* ScRhPtSn [I-4m2], (100) surface, 8.4 Å film: r²SCAN+D3(BJ) work function Φ 4.05 eV
* MoSi2-type Ti2Pd, point defect Pt_Pd, 1/9 substitution: DFT (r2SCAN) density of states N(E) averaged over approximately EF ± 0.4 eV 0.683 states/eV per atom